Simulation summary

Crystal	System	Method	Remark	Result
Cu (111), bare	reaction [C4H9S]* + AlHMe2 → Me* + [C4H9S]AlHMe (AlHMe2 = hydridodimethylaluminium) at a full inhibitor layer of butanethiol (bound by BuSH → C4H9S* + ½ H2; 6.1 per nm²), surface cell area 1.48 nm²	optB88-vdW//r²SCAN+rVV10	not checked against measurements	reaction energy including product desorption, relative to the separated reactants 1.08 eV
pristine (100) surface of TiN	bis(acetylacetonato)dicarbonylruthenium adsorbed on a full inhibitor layer of butanethiol (bound by BuSH → C4H9S* + ½ H2; 5.6 per nm²), less one molecule per cell,, surface cell area 1.78 nm², p = 10 Pa	transition-state theory on r²SCAN+rVV10	not checked against measurements; its electronic state is in doubt; the reference layer relaxed to a lower form; with estimated vibrations	log10 of the equilibrium fractional coverage by the intact molecule at 250 °C, ignoring reactions -10.0
non-crystalline HfO2 with an areal fluorine density of 6.7 atoms nm⁻²	reaction [C2H6N]* + MoO2Cl2 → Cl* + [C2H6N]MoO2Cl at a full inhibitor layer of (dimethylamino)trimethylsilane (bound by SiMe3(NMe2) + F* → C2H6N* + SiC3H9F; 2.5 per nm²), less one molecule per cell,, surface cell area 1.19 nm², p = 10 Pa	transition-state theory on rev-vdW-DF2//r²SCAN+rVV10	not checked against measurements; one patch of a glass that a learned potential made; other bonds change too; the slab has a lower form; with estimated vibrations	log10 of net reaction events per site per second at 250 °C, disregarding competing reactions -11.9; log10 of net reaction events per site per second at 400 °C, disregarding competing reactions -9.5; log10 of net reaction events per site per second at 550 °C, disregarding competing reactions -7.9
W (110), bare	reaction MoO2Cl2 → MoOCl2* + O* at a full inhibitor layer of aniline (bound by aniline → C6H6N* + ½ H2; 2.7 per nm²), surface cell area 1.48 nm², p = 10 Pa	transition-state theory on rev-vdW-DF2//r²SCAN+rVV10	not checked against measurements; a higher saddle may lie on the way; from a constrained structure, not a true saddle; other bonds change too; the product can fall back, so it assumes a further step that takes 1 s; with estimated vibrations	log10 of net reaction events per site per second at 250 °C, disregarding competing reactions 2.2; log10 of net reaction events per site per second at 400 °C, disregarding competing reactions 1.7; log10 of net reaction events per site per second at 550 °C, disregarding competing reactions 1.2